Within r2SCAN on HSE06 geometries, F on O's site in monoclinic ZrO2 (space group P21/c) (charge 0, spin 1/2, on the O site with 3 Zr at a mean 2.09 Å, about C1 symmetry, nucleus: Zr with 6 O at 2.09 to 2.29 Å and 1 F at 2.22 Å, with the most spin) (remark: hardly checked against measurements for such a metal; the orbital term is left out, and may be large; the isotropic part lacks core polarization; in a test radical the isotropic part was over 25% off the all-electron value) is found to have an axial ⁹¹Zr hyperfine coupling b (A∥ = a + 2b) of -8.50 MHz.